Simulation summary

According to HSE06 ΔSCF, a Ga atom (bonded to 3 N at 1.85 to 1.88 Å; 2.4 Å from the defect's centre; 4.6 Å into the GaN from the interface) (the lower in binding energy of 2 such) at an N vacancy (charge +3; 3.4 Å into the GaN from the interface) in a stack of SiO2 on GaN(1-100) (remark: atoms' shifts narrowly missed their lab check; one small model of the interface) has a Ga 2p core-level shift (CLS) from the mean binding energy inside the GaN in the absence of the defect of 2.16 eV.

At the r²SCAN ΔSCF level, a metal with a share of the trapped electrons at an O vacancy (charge 0) in indium gallium oxide (amorphous, 1 In per 2 Ga) (remark: not checked against measurements; a learned potential made the glass; some sites may ionize in a larger cell; some sites include a lasting rearrangement of the glass) shows a mean shift in Ga 2p core-electron binding energy (ΔCEBE) across 38 sites where the atom is gallium, measured from that element's average in the defect-free film of -0.38 eV, a lowest Ga 2p binding energy shift among 38 Ga sites with respect to the Ga average in the defect-free film of -1.08 eV, a Ga 2p chemical shift with respect to the average Ga 2p binding energy in the defect-free film, highest of 38 sites where that atom is gallium of 0.15 eV, a 1σ of the Ga 2p CLS (N = 38 sites with Ga as that atom) of 0.27 eV, a ΔEB(Ga 2p) relative to the Ga average in the defect-free film (mean of the 32 sites coordinated to 3 O) of -0.38 eV and a ΔEB(Ga 2p) relative to the Ga average in the defect-free film (mean of the 6 sites coordinated to 4 O) of -0.38 eV.

At the LAK ΔSCF on r²SCAN geometries level, a Ga atom (neighbours O at 1.82, 1.84 and 1.88 Å; H at 1.56 Å; nearest metal Ga at 2.98 Å; 1.56 Å from the defect) at an O vacancy holding one H (charge -1; as H on metal; the missing O was bonded to 2 In and 1 Ga; nearest metals Ga at 1.9 Å, In at 2.3 Å, In at 2.5 Å, In at 3.6 Å and Ga at 3.7 Å) in indium gallium oxide (amorphous, 1 In per 1 Ga) (remark: not checked against measurements; a learned potential made the glass; it may ionize in a larger cell; metals trap two of the electrons, and in HSE06 such forms are almost never as stable as charge +1; without the cell's charged background, about 0.2 eV higher per unit of positive charge) shows a Ga 2p binding energy relative to the average for gallium in the defect-free film of -0.21 eV.

At the PBEsol ΔSCF on HSE06 geometries level, a Ga atom (bonded to 1 H at 1.92 Å and 4 N at 1.96 to 2.02 Å; bonded to the added H; 5.8 Å into the Al0.25Ga0.75N from the interface at the metal face (0001) of Al0.25Ga0.75N) at interstitial H (charge -1; 5.1 Å into the Al0.25Ga0.75N from the interface at the metal face (0001) of Al0.25Ga0.75N) in a stack of Si3N4 on polar-face Al0.25Ga0.75N (remark: atoms' shifts narrowly missed their lab check; one small model of the interface) shows a Ga 2p core-level shift (CLS) from the mean binding energy inside the Al0.25Ga0.75N in the absence of the defect of -0.64 eV, an initial-state contribution to the Ga 2p core-level shift relative to the mean line position inside defect-free Al0.25Ga0.75N of -0.65 eV and a screening contribution to the Ga 2p core-level shift, referenced to the average inside the Al0.25Ga0.75N without the defect of 0.01 eV.

At the r²SCAN ΔSCF level, a Ga atom (neighbours O at 1.79, 1.88 and 1.88 Å; H at 1.62 Å; nearest metal Ga at 3.09 Å; 1.62 Å from the defect) at an O vacancy holding one H (charge +1; as H on metal; the missing O was bonded to 3 Ga; nearest metals Ga at 1.9 Å, Ga at 2.0 Å, Ga at 2.4 Å, Ga at 2.8 Å and Ga at 3.6 Å) in am-Ga2O3 (remark: not checked against measurements; a learned potential made the glass; without the cell's charged background, about 0.2 eV higher per unit of positive charge) shows a Ga 2p binding energy relative to the average for gallium in the defect-free film of 0.14 eV.

According to LAK ΔSCF on r²SCAN geometries, a Ga atom (with a share of the trapped electrons; neighbours O at 1.88, 1.91 and 1.94 Å; nearest metal Ga at 2.76 Å; 1.49 Å from the defect) at an O vacancy with one H 2.4 Å away (charge -1; as H on metal; the missing O was bonded to 3 Ga; the metals nearest to the vacant site are Ga at 1.5 Å, Ga at 1.7 Å, Ga at 2.1 Å, Ga at 3.1 Å and Zn at 3.4 Å) in amorphous Ga-Zn oxide (Ga:Zn = 5:1) (remark: not checked against measurements; a learned potential made the glass; metals trap two of the electrons; without the cell's charged background, about 0.2 eV higher per unit of positive charge) has a Ga 2p binding energy relative to the average for gallium in the defect-free film of -0.93 eV.

At the HSE06 ΔSCF on r²SCAN geometries level, a Ga atom (with a share of the trapped electrons; neighbours O at 1.87, 1.88 and 1.88 Å; nearest metal Ga at 2.40 Å; 2.48 Å from the defect) at an O vacancy holding one H (charge -1; as H on metal; the missing O was bonded to 1 In and 2 Ga; nearest metals Ga at 1.7 Å, Ga at 2.1 Å, Ga at 2.5 Å, In at 3.2 Å and In at 3.4 Å) in amorphous multicomponent oxide with In, Ga and Zn cations in a mole ratio of 1:2:1 (remark: not checked against measurements; a learned potential made the glass; metals trap two of the electrons, and in HSE06 such forms are almost never as stable as charge +1; includes a lasting rearrangement of the glass; without the cell's charged background, about 0.2 eV higher per unit of positive charge) shows a Ga 2p binding energy relative to the average for gallium in the defect-free film of -0.94 eV.

At the LAK ΔSCF on r²SCAN geometries level, a Ga atom (with a share of the trapped electrons; neighbours O at 1.85, 1.86 and 1.94 Å; nearest metal In at 2.70 Å; 1.84 Å from the defect) at an O vacancy holding one H (charge -1; as H on metal; the missing O was bonded to 2 In, 1 Ga and 1 Zn; nearest metals In at 1.7 Å, Ga at 1.8 Å, Zn at 2.3 Å, In at 2.5 Å and Zn at 3.8 Å) in amorphous multicomponent oxide with In, Ga and Zn cations in a mole ratio of 4:1:1 (remark: not checked against measurements; a learned potential made the glass; metals trap two of the electrons, and in HSE06 such forms are almost never as stable as charge +1; without the cell's charged background, about 0.2 eV higher per unit of positive charge) shows a Ga 2p binding energy relative to the average for gallium in the defect-free film of -0.34 eV.

According to HSE06 ΔSCF on r²SCAN geometries, a Ga atom (neighbours O at 1.91, 1.92, 1.94 and 2.08 Å; H at 1.65 Å; nearest metal In at 3.15 Å; 1.65 Å from the defect) at an O vacancy holding one H (charge -1; as H on metal; the missing O was bonded to 1 In and 2 Ga; nearest metals Ga at 1.8 Å, Ga at 2.0 Å, In at 2.4 Å, Ga at 2.8 Å and In at 3.1 Å) in indium gallium oxide (amorphous, 2 In per 1 Ga) (remark: not checked against measurements; a learned potential made the glass; it may ionize in a larger cell; metals trap two of the electrons, and in HSE06 such forms are almost never as stable as charge +1; without the cell's charged background, about 0.2 eV higher per unit of positive charge) has a Ga 2p binding energy relative to the average for gallium in the defect-free film of -0.29 eV.

According to LAK ΔSCF on r²SCAN geometries, a Ga atom (neighbours O at 1.88, 1.93, 1.95, 1.95 and 1.98 Å; nearest metal Zn at 2.90 Å; 2.38 Å from the defect) at interstitial H (charge +1; as a hydroxyl; nearest metals Ga at 2.4 Å, In at 2.6 Å, Ga at 2.6 Å, In at 2.9 Å and In at 2.9 Å) in amorphous In-Ga-Zn oxide (In:Ga:Zn = 3:1:1) (remark: not checked against measurements; a learned potential made the glass; without the cell's charged background, about 0.2 eV higher per unit of positive charge) has a Ga 2p binding energy relative to the average for gallium in the defect-free film of 0.09 eV.

According to PBEsol ΔSCF on HSE06 geometries, a Ga atom (bonded to 1 H at 1.66 Å and 3 N at 1.92 to 1.94 Å; bonded to the added H; 0.9 Å into the GaN from the interface at the Ga face (0001) of GaN) at an O vacancy with added 2 H (charge +2; 0.9 Å into the amorphous Al2O3 from the interface at the Ga face (0001) of GaN) in a stack of Al2O3/GaN(0001) (remark: atoms' shifts narrowly missed their lab check; one small model of the interface; the glass has partly ordered) has a Ga 2p core-level shift (CLS) from the mean binding energy inside the GaN in the absence of the defect of 0.76 eV, an initial-state contribution to the Ga 2p core-level shift relative to the mean line position inside defect-free GaN of 0.80 eV and a screening contribution to the Ga 2p core-level shift, referenced to the average inside the GaN without the defect of -0.04 eV.

According to HSE06 ΔSCF on r²SCAN geometries, a Ga atom (with a share of the trapped electrons; neighbours O at 1.86, 1.88 and 2.03 Å; nearest metal Ga at 2.72 Å; 1.51 Å from the defect) at an O vacancy (charge 0; the missing O was bonded to 2 Ga and 1 Zn; nearest metals Ga at 1.5 Å, Ga at 1.7 Å, Zn at 2.6 Å, Zn at 3.2 Å and Ga at 3.6 Å) in gallium zinc oxide (amorphous, 2 Ga per 1 Zn) (remark: not checked against measurements; a learned potential made the glass) has a Ga 2p binding energy relative to the average for gallium in the defect-free film of -0.15 eV.

At the HSE06 ΔSCF on r²SCAN geometries level, a Ga atom (with a share of the trapped electrons; neighbours O at 1.88, 1.91 and 1.93 Å; nearest metal In at 2.63 Å; 2.63 Å from the defect) at interstitial H (charge -1; as a hydroxyl; nearest metals Ga at 2.5 Å, Ga at 2.5 Å, Ga at 2.6 Å, Ga at 2.6 Å and Ga at 2.9 Å) in indium gallium oxide (amorphous, 1 In per 5 Ga) (remark: not checked against measurements; a learned potential made the glass; metals trap two of the electrons, and in HSE06 such forms are almost never as stable as charge +1; includes a lasting rearrangement of the glass; without the cell's charged background, about 0.2 eV higher per unit of positive charge) shows a Ga 2p binding energy relative to the average for gallium in the defect-free film of -0.43 eV.

At the r²SCAN ΔSCF level, a Ga atom (with a share of the trapped electrons; neighbours O at 1.84, 1.97 and 2.02 Å; nearest metal Zn at 2.58 Å; 1.48 Å from the defect) at an O vacancy with one H 2.3 Å away (charge -1; as H on metal; the missing O was bonded to 1 In and 2 Ga; the metals nearest to the vacant site are Ga at 1.5 Å, Zn at 1.6 Å, Zn at 2.3 Å, Ga at 2.5 Å and Ga at 3.0 Å) in am-InGaZnO4 (remark: not checked against measurements; a learned potential made the glass; metals trap two of the electrons, and in HSE06 such forms are almost never as stable as charge +1; without the cell's charged background, about 0.2 eV higher per unit of positive charge) shows a Ga 2p binding energy relative to the average for gallium in the defect-free film of -0.51 eV.

At the r²SCAN ΔSCF level, a Ga atom (with a share of the trapped electrons; neighbours O at 1.94, 2.00, 2.05 and 2.10 Å; nearest metal In at 2.64 Å; 1.66 Å from the defect) at an O vacancy with one H 2.9 Å away (charge -1; as H on metal; the missing O was bonded to 1 In, 1 Ga and 2 Zn; the metals nearest to the vacant site are Ga at 1.7 Å, In at 1.9 Å, Zn at 2.2 Å, Zn at 2.3 Å and In at 3.6 Å) in amorphous multicomponent oxide with In, Ga and Zn cations in a mole ratio of 3:2:1 (remark: not checked against measurements; a learned potential made the glass; it may ionize in a larger cell; metals trap two of the electrons, and in HSE06 such forms are almost never as stable as charge +1; without the cell's charged background, about 0.2 eV higher per unit of positive charge) shows a Ga 2p binding energy relative to the average for gallium in the defect-free film of 0.07 eV.

At the HSE06 ΔSCF on r²SCAN geometries level, a Ga atom (neighbours O at 1.84, 1.87, 1.88 and 1.90 Å; nearest metal Ga at 2.96 Å) in amorphous multicomponent oxide with In, Ga and Zn cations in a mole ratio of 2:3:1 (no defects, quench #4) (remark: not checked against measurements; a learned potential made the glass) shows a Ga 2p binding energy relative to the average for gallium in the defect-free film of 0.37 eV.

At the LAK ΔSCF on r²SCAN geometries level, a Ga atom (with a share of the trapped electrons; neighbours O at 1.86, 1.88 and 2.05 Å; nearest metal Zn at 2.41 Å; 2.38 Å from the defect) at an O vacancy holding one H (charge -1; as H on metal; the missing O was bonded to 2 Ga and 2 Zn; nearest metals Zn at 1.3 Å, Ga at 1.9 Å, Ga at 2.4 Å, Zn at 2.5 Å and Zn at 2.9 Å) in amorphous multicomponent oxide with In, Ga and Zn cations in a mole ratio of 1:1:4 (remark: not checked against measurements; a learned potential made the glass; metals trap two of the electrons, and in HSE06 such forms are almost never as stable as charge +1; without the cell's charged background, about 0.2 eV higher per unit of positive charge) shows a Ga 2p binding energy relative to the average for gallium in the defect-free film of -0.44 eV.

According to r²SCAN ΔSCF on HSE06 geometries, a Ga atom (bonded to 5 O at 1.88 to 2.05 Å; 2.4 Å from the defect's centre; 2.6 Å into the amorphous InGaZnO4 from the interface) at an O vacancy (charge +2; 0.9 Å into the amorphous InGaZnO4 from the interface) in a stack of bilayer of a-HfO2 on top of a-InGaZnO4 (remark: atoms' shifts narrowly missed their lab check; one small model of the interface; includes a wider rearrangement of the stack) has a Ga 2p BE shift (reference: mean peak position inside the amorphous InGaZnO4, defect absent) of 0.39 eV.

According to LAK ΔSCF on r²SCAN geometries, a Ga atom (neighbours O at 1.83, 1.85 and 1.86 Å; H at 1.57 Å; nearest metal Zn at 3.01 Å; 1.57 Å from the defect) at an O vacancy with one H 3.1 Å away (charge -1; as H on metal; the missing O was bonded to 3 Ga; the metals nearest to the vacant site are Ga at 1.6 Å, Ga at 2.3 Å, Ga at 2.6 Å, Ga at 3.0 Å and Zn at 3.2 Å) in amorphous multicomponent oxide with In, Ga and Zn cations in a mole ratio of 1:4:1 (remark: not checked against measurements; a learned potential made the glass; it may ionize in a larger cell; metals trap two of the electrons, and in HSE06 such forms are almost never as stable as charge +1; includes a lasting rearrangement of the glass; without the cell's charged background, about 0.2 eV higher per unit of positive charge) has a Ga 2p binding energy relative to the average for gallium in the defect-free film of -0.36 eV.

At the HSE06 ΔSCF on r²SCAN geometries level, a Ga atom (neighbours O at 1.85, 1.87 and 1.91 Å; H at 1.55 Å; nearest metal Ga at 3.09 Å; 1.55 Å from the defect) at interstitial H (charge -1; as H on metal; nearest metals Ga at 1.6 Å, Ga at 2.5 Å, Zn at 2.7 Å, Ga at 2.8 Å and Zn at 3.0 Å) in gallium zinc oxide (amorphous, 1 Ga per 1 Zn) (remark: not checked against measurements; a learned potential made the glass; usually not the lowest form at this charge; includes a lasting rearrangement of the glass; without the cell's charged background, about 0.2 eV higher per unit of positive charge) shows a Ga 2p binding energy relative to the average for gallium in the defect-free film of -0.24 eV.

At the r²SCAN ΔSCF on HSE06 geometries level, a Ga atom (bonded to 3 O at 1.83 to 1.88 Å and 1 N at 1.87 Å; bonded to the added N; 1.0 Å into the amorphous In3GaZn2O8 from the interface) at N on O's site with added H (charge 0; 0.9 Å into the amorphous In3GaZn2O8 from the interface) in a stack of amorphous HfO2 on amorphous In3GaZn2O8 (remark: atoms' shifts narrowly missed their lab check; one small model of the interface) shows a Ga 2p BE shift (reference: mean peak position inside the amorphous In3GaZn2O8, defect absent) of -0.12 eV.

At the LAK ΔSCF on r²SCAN geometries level, a Ga atom (neighbours O at 1.85, 1.86 and 1.93 Å; H at 1.54 Å; nearest metal Ga at 3.03 Å; 1.54 Å from the defect) at an O vacancy holding one H (charge -1; as H on metal; the missing O was bonded to 1 Ga and 3 Zn; nearest metals Zn at 1.8 Å, Zn at 1.9 Å, Zn at 1.9 Å, Ga at 2.3 Å and Zn at 3.2 Å) in gallium zinc oxide (amorphous, 1 Ga per 2 Zn) (remark: not checked against measurements; a learned potential made the glass; metals trap two of the electrons, and in HSE06 such forms are almost never as stable as charge +1; without the cell's charged background, about 0.2 eV higher per unit of positive charge) shows a Ga 2p binding energy relative to the average for gallium in the defect-free film of -0.33 eV.

At the r²SCAN ΔSCF on HSE06 geometries level, a Ga atom (bonded to 2 O at 1.85 to 1.88 Å and 2 As at 2.43 to 2.44 Å; 1.9 Å from the defect's centre; 1.0 Å into the In0.5Ga0.5As from the interface) at an O vacancy (charge 0; at the interface) in a stack of Al2O3 film on a cation-terminated (001) In0.5Ga0.5As substrate (remark: atoms' shifts narrowly missed their lab check; one small model of the interface; the alloy is an ordered stand-in; includes a wider rearrangement of the stack; its carriers may lie in a trap of the stack's own; atoms move off their sites) shows a Ga 2p core-level shift (CLS) from the mean binding energy inside the In0.5Ga0.5As in the absence of the defect of -0.60 eV.

At the LAK ΔSCF on r²SCAN geometries level, a Ga atom (with a share of the trapped electrons; neighbours O at 1.88, 1.88 and 1.90 Å; nearest metal Zn at 2.49 Å; 1.61 Å from the defect) at an O vacancy with one H 3.6 Å away (charge -1; as H on metal; the missing O was bonded to 1 Ga and 3 Zn; the metals nearest to the vacant site are Zn at 1.2 Å, Ga at 1.6 Å, Zn at 2.4 Å, Ga at 3.0 Å and Ga at 3.5 Å) in amorphous multicomponent oxide with In, Ga and Zn cations in a mole ratio of 1:3:2 (remark: not checked against measurements; a learned potential made the glass; metals trap two of the electrons, and in HSE06 such forms are almost never as stable as charge +1; without the cell's charged background, about 0.2 eV higher per unit of positive charge) shows a Ga 2p binding energy relative to the average for gallium in the defect-free film of -0.71 eV.

According to HSE06 ΔSCF, a Ga atom (bonded to 5 O at 1.86 to 2.00 Å; 2.7 Å from the defect's centre; 0.8 Å into the amorphous InGaZnO4 from the interface) at an O vacancy with added S (charge +6; 2.3 Å into the amorphous InGaZnO4 from the interface) in a stack of amorphous Al2O3 on amorphous InGaZnO4 (remark: atoms' shifts narrowly missed their lab check; one small model of the interface; includes a wider rearrangement of the stack; an unsure alignment; atoms move off their sites; the passivant doesn't stay bonded at the defect) has a Ga 2p BE shift (reference: mean peak position inside the amorphous InGaZnO4, defect absent) of 1.13 eV.

According to HSE06 ΔSCF, a Ga atom (bonded to 1 H at 1.83 Å and 4 N at 1.97 to 2.02 Å; bonded to the added H; 3.5 Å into the GaN from the interface at the Ga face (0001) of GaN) at interstitial H (charge -1; 2.9 Å into the GaN from the interface at the Ga face (0001) of GaN) in a stack of commensurately strained Al0.25Ga0.75N on (0001) GaN (remark: atoms' shifts narrowly missed their lab check; one small model of the interface; the alloy is an ordered stand-in) has a change in the same atom's Ga 2p binding energy on introducing the defect of -0.70 eV.

At the r²SCAN ΔSCF level, the Ga-N pair (Ga_As–N_As) in cubic GaAs (charge -2, atom: Ga with 4 Ga at 2.36 to 2.40 Å, part of the defect) (remark: such values missed their lab check, which had only other elements; one k-point can split like atoms by about 0.3 eV) shows a ΔBE(Ga 2p) vs. defect-free bulk of -2.18 eV, a Ga 2p initial-state CLS vs. defect-free bulk of -1.78 eV and a core-hole screening component of the gallium 2p XPS chemical shift vs. the defect-free crystal of -0.40 eV.

At the HSE06 ΔSCF level, a Ga atom (bonded to 3 O at 1.88 to 2.06 Å and 1 Zn at 2.38 Å; 1.7 Å from the defect's centre; 2.2 Å into the amorphous InGaZn4O7 from the interface) at an O vacancy (charge 0; 1.0 Å into the amorphous InGaZn4O7 from the interface) in a stack of bilayer of a-Al2O3 on top of a-InGaZn4O7 (remark: atoms' shifts narrowly missed their lab check; one small model of the interface; includes a wider rearrangement of the stack; atoms move off their sites) shows a Ga 2p BE shift (reference: mean peak position inside the amorphous InGaZn4O7, defect absent) of -0.49 eV.

According to LAK ΔSCF on r²SCAN geometries, a Ga atom (with a share of the trapped electrons; neighbours O at 1.84, 1.88 and 1.91 Å; nearest metal In at 2.86 Å; 1.61 Å from the defect) at an O vacancy with one H 2.7 Å away (charge -1; as H on metal; the missing O was bonded to 3 In; the metals nearest to the vacant site are Ga at 1.6 Å, In at 2.1 Å, In at 2.1 Å, In at 2.2 Å and In at 3.9 Å) in amorphous multicomponent oxide with In, Ga and Zn cations in a mole ratio of 10:1:1 (remark: not checked against measurements; a learned potential made the glass; it may ionize in a larger cell; metals trap two of the electrons, and in HSE06 such forms are almost never as stable as charge +1; without the cell's charged background, about 0.2 eV higher per unit of positive charge) has a Ga 2p binding energy relative to the average for gallium in the defect-free film of -0.40 eV.

According to PBEsol ΔSCF on HSE06 geometries, a Ga atom (bonded to 4 N at 1.93 to 2.01 Å; 2.0 Å from the defect's centre; 1.5 Å into the GaN from the interface at the N face (000-1) of GaN) at an N dangling bond (backed by three Ga) (charge +1; 0.9 Å into the GaN from the interface at the N face (000-1) of GaN) in a stack of HfO2/GaN(0001) (remark: atoms' shifts narrowly missed their lab check; one small model of the interface; the defect has rebonded away from its first site) has a Ga 2p core-level shift (CLS) from the mean binding energy inside the GaN in the absence of the defect of 0.06 eV, an initial-state contribution to the Ga 2p core-level shift relative to the mean line position inside defect-free GaN of 0.08 eV and a screening contribution to the Ga 2p core-level shift, referenced to the average inside the GaN without the defect of -0.02 eV.

At the HSE06 ΔSCF on r²SCAN geometries level, a Sb antisite on the Ga site in zinc-blende GaSb (charge +2, atom: Ga with 4 Sb at 2.64 to 2.68 Å, 4.4 Å from the defect) (remark: such values missed their lab check, which had only other elements; one k-point can split like atoms by about 0.3 eV) shows a ΔBE(Ga 2p) vs. defect-free bulk of 0.43 eV.

According to HSE06 ΔSCF, a Ga atom (bonded to 4 N at 1.86 to 1.98 Å; 1.9 Å from the defect's centre; 1.7 Å into the GaN from the interface at the N face (000-1) of GaN) at an N dangling bond (backed by three Ga) (charge -1; 1.1 Å into the GaN from the interface at the N face (000-1) of GaN) in a stack of Al2SiO5/GaN(0001) (remark: atoms' shifts narrowly missed their lab check; one small model of the interface) has a Ga 2p core-level shift (CLS) from the mean binding energy inside the GaN in the absence of the defect of -0.80 eV.